Computed values

Pd$_6$HfSn [Fm$\bar{3}$m] was studied in HSE12s, where its D(E) averaged from about 0.4 eV below to about 0.4 eV above E$_F$ equals 0.165 states/eV per atom.
Ni$_2$AuSn [I4/mmm] was studied in DFT-PBEsol, where its D(E) averaged from about 0.4 eV below to about 0.4 eV above E$_F$ equals 0.570 states/eV per atom, its G$_H$ equals 43.35 GPa, its E$_{VRH}$ equals 120.0 GPa, its elastic stiffness c11 equals 193.1 GPa, its elastic stiffness c12 equals 165.3 GPa and its elastic stiffness c13 equals 157.3 GPa.
WS2 [R-3m] was studied in BEEF-vdW, where its D(E) averaged from about 0.4 eV below to about 0.4 eV above E$_F$ equals 0.456 states/eV per atom and its max. Γ phonon freq. (computed cell) equals 368.9 1/cm.
Cr4Al [C2/m] was studied in r²SCAN-L, where its D(E) averaged from about 0.4 eV below to about 0.4 eV above E$_F$ equals 0.674 states/eV per atom.
Within DFT-PBEsol, AgCuAlTe$_3$ [P1] is found to have a D(E) averaged from about 0.4 eV below to about 0.4 eV above E$_F$ of 0.450 states/eV per atom and a max. Γ phonon freq. (computed cell) of 314.2 1/cm.
Within DFT-PBEsol, Fe$_2$SnSi [Immm] is found to have a D(E) averaged from about 0.4 eV below to about 0.4 eV above E$_F$ of 0.724 states/eV per atom and a max. Γ phonon freq. (computed cell) of 287.8 1/cm.
Within M11-L, Zr₂SSeTe₂ [P3m1, #156] is found to have a D(E) averaged from about 0.4 eV below to about 0.4 eV above E$_F$ of 0.266 states/eV per atom.
Within DFT-r2SCAN, PdPt$_3$Ge$_4$ [Pm] is found to have a D(E) averaged from about 0.4 eV below to about 0.4 eV above E$_F$ of 0.265 states/eV per atom, a max. Γ phonon freq. (computed cell) of 249.8 1/cm and a ΔE$_{mix}$ vs. Pnma PtGe and Pnma PdGe of -10.00 meV atom⁻¹.
Within DFT-r2SCAN, LaAg$_2$In [Fm$\bar{3}$m] is found to have a D(E) averaged from about 0.4 eV below to about 0.4 eV above E$_F$ of 0.433 states/eV per atom.
Within r²SCAN+rVV10, HfZnAl$_2$ [Cmmm] is found to have a D(E) averaged from about 0.4 eV below to about 0.4 eV above E$_F$ of 0.247 states/eV per atom.
Within DFT (LDA), Y4HfZrZn6 [C2/m] is found to have a D(E) averaged from about 0.4 eV below to about 0.4 eV above E$_F$ of 0.931 states/eV per atom.
Within DFT-PBEsol, Hf$_2$WAu [Cmmm] is found to have a D(E) averaged from about 0.4 eV below to about 0.4 eV above E$_F$ of 0.755 states/eV per atom and a max. Γ phonon freq. (computed cell) of 169.0 1/cm.
Within DFT-HSE06, CoAl [R-3m] is found to have a D(E) averaged from about 0.4 eV below to about 0.4 eV above E$_F$ of 0.255 states/eV per atom.
BaAuAgSnGe [C2] was studied in optPBE-vdW, where its D(E) averaged from about 0.4 eV below to about 0.4 eV above E$_F$ equals 0.419 states/eV per atom.
Within DFT-r2SCAN, RhP2 [P21/c] (on the lattice of AgP2) is found to have a D(E) averaged from about 0.4 eV below to about 0.4 eV above E$_F$ of 0.567 states/eV per atom.
Ta$_2$VFeCo$_2$ [C2/m] was studied in DFT-HSE06, where its D(E) averaged from about 0.4 eV below to about 0.4 eV above E$_F$ equals 0.725 states/eV per atom, its G$_H$ equals 96.69 GPa, its E$_{VRH}$ equals 258.3 GPa, its max. Γ phonon freq. (computed cell) equals 364.6 1/cm, its ν$_H$ equals 0.336 and its longitudinal acoustic velocity (polycrystalline average) equals 5.560 km/s.
TiMo$_3$S$_2$Se$_6$ [P3m1] (-1.5% (0001) biaxial strain) was studied in vdW-DF3-opt1, where its D(E) averaged from about 0.4 eV below to about 0.4 eV above E$_F$ equals 0.171 states/eV per atom.
HfTi$_2$V$_6$Mn$_3$ [Immm] (-2.4% (001) biaxial strain) was studied in DFT-r2SCAN, where its D(E) averaged from about 0.4 eV below to about 0.4 eV above E$_F$ equals 0.973 states/eV per atom, its energy difference ΔE with respect to the unstrained lattice equals 17.27 meV atom⁻¹ and its mean in-plane stress σ$_∥$ (positive = tensile) equals -8.603 GPa.
FeMo$_3$Al$_2$ [P3m1] was studied in DFT-r2SCAN (remark: not the ground state), where its D(E) averaged from about 0.4 eV below to about 0.4 eV above E$_F$ equals 0.565 states/eV per atom, its spin polarization around the Fermi energy equals 8.10 %, its max. Γ phonon freq. (computed cell) equals 373.8 1/cm, its largest on-site spin moment equals 2.515 μB and its ΔE$_{mix}$ vs. P$\bar{3}$m1 Fe$_2$Al and P$\bar{3}$m1 Mo$_2$Al equals 108.5 meV atom⁻¹.
FePtNi$_{10}$ [C2/m] was studied in HSE12, where its D(E) averaged from about 0.4 eV below to about 0.4 eV above E$_F$ equals 0.193 states/eV per atom, its spin polarization around the Fermi energy equals -1.42 % and its largest on-site spin moment equals 3.502 μB.
In$_2$Al$_5$As$_6$Bi [R3m] was studied in vdW-DF-cx, where its D(E) averaged from about 0.4 eV below to about 0.4 eV above E$_F$ equals 0.125 states/eV per atom.
In$_6$Bi$_3$Pt [Cm] was studied in DFT-HSE06, where its D(E) averaged from about 0.4 eV below to about 0.4 eV above E$_F$ equals 0.387 states/eV per atom.
Sc$_2$CoNi$_5$B$_4$ [Cmmm] was studied in DFT-HSE06, where its D(E) averaged from about 0.4 eV below to about 0.4 eV above E$_F$ equals 0.334 states/eV per atom and its max. Γ phonon freq. (computed cell) equals 701.4 1/cm.
Within DFT-r2SCAN, Pt$_3$S$_8$ [R$\bar{3}$] is found to have a D(E) averaged from about 0.4 eV below to about 0.4 eV above E$_F$ of 0.451 states/eV per atom.